Computed values

W2S3Se [Cm] was studied in DFT-PBEsol, where its hole effective mass (harmonic mean over directions) equals 0.650 m₀.

Zn2HgS2Se [Imm2, orthorhombic] was studied in DFT-PBEsol (remark: doubtful), where its hole effective mass (harmonic mean over directions) equals 0.211 m₀.

ScGe2SbS5 [P3m1, trigonal] was studied in DFT-r2SCAN, where its hole effective mass (harmonic mean over directions) equals 0.818 m₀.

A 2D form of MoW2S3Se3 [Cm, monoclinic] (2-layer slab) was studied in rev-vdW-DF2, where its hole effective mass (harmonic mean over directions) equals 1.211 m₀.

bismuthinite (bismuth sulfide) [Pnma, orthorhombic] was studied in PBE+D3(BJ), where its hole effective mass (harmonic mean over directions) equals 1.523 m₀.

Within DFT-PBEsol, LuYMg8Rb2Sb8 [C2/m, monoclinic] (remark: doubtful: the gap is so narrow that the bands may be inverted) is found to have a hole effective mass (harmonic mean over directions) of 0.183 m₀.

Within PBEsol+D3, ordered AlAs0.25P0.75 [P-43m, cubic] is found to have a hole effective mass (harmonic mean over directions) of 0.307 m₀ and a formation energy referenced to the F-43m phases of AlAs and AlP of 5.109 meV per atom.

Within DFT-PBE, Hf3S4Se2 [Cm, monoclinic] is found to have a hole effective mass (harmonic mean over directions) of 0.286 m₀.

Within DFT-PBE, ordered LiTa0.5Nb0.5O3 [R3, rhombohedral] is found to have a hole effective mass (harmonic mean over directions) of 1.851 m₀ and a formation energy referenced to the R-3 phases of LiNbO3 and LiTaO3 of 0.799 meV per atom.

Within DFT (LDA), Hf2Se3S [P-3m1] (remark: doubtful: the gap is so narrow that the bands may be inverted) is found to have a hole effective mass (harmonic mean over directions) of 0.419 m₀.

Mo3Se5S [Cm, monoclinic] was studied in GLLB-SC, where its hole effective mass (harmonic mean over directions) equals 0.854 m₀.

Rb5KF6 [C2/m, monoclinic] was studied in DFT-PBE (remark: doubtful), where its hole effective mass (harmonic mean over directions) equals 2.841 m₀.